Calculated properties

A two-dimensional crystal of W4SeS7 in R3m (2L) was studied in PBE+D3(BJ) (remark: doubtful), where its VBM depth below vacuum equals 5.3 eV.

A two-dimensional crystal of SnSSe in P3m1 (2L) was studied in RPBE+D3, where its VBM depth below vacuum equals 6.1 eV.

A two-dimensional crystal of Sb3GaSeS3Te2 was studied in BLYP (remark: doubtful), where its VBM depth below vacuum equals 4.6 eV.

Within DFT (PBEsol), the zincblende indium monobismuthide (110) surface (film 4.7 angstroms in thickness) is found to have a VBM depth below vacuum of 4.4 eV.

Within HSE06@PBE, a thin film exposing the (001) face of aluminium nitride (AlN) (ca. 8 Å thick, outermost aluminum exchanged for indium) is found to have a VBM depth below vacuum of 2.6 eV.

Within HSE06@PBE, the AlBN2 (010) surface in Cm (film 6.8 angstroms in thickness) is found to have a VBM depth below vacuum of 5.4 eV.

A two-dimensional crystal of W2Te3S in Cm (2L) was studied in HSE06@PBE (remark: doubtful), where its VBM depth below vacuum equals 4.8 eV.

The (11-20) surface of Zn2SeTe in R3m (4.1 Å film) was studied in HSE06@PBE, where its VBM depth below vacuum equals 6.1 eV.